1. Ge(100)-(2×1), with one SH and one H on each dimer, and every SH on the same side of the row, surface S atom (bonded to Ge, and to Ti of the adsorbate; 0.2 Å below the adsorbate-free surface's top heavy atom) beside the adsorbed product of the step S-H* + TiCl4 → S-TiCl3* + HCl, coverage 0.78 per nm²: r2SCAN+rVV10 (remark: the product may have lower forms) bond length S-Ge 2.29 Å, bond length S-Ti (to the adsorbate) 2.23 Å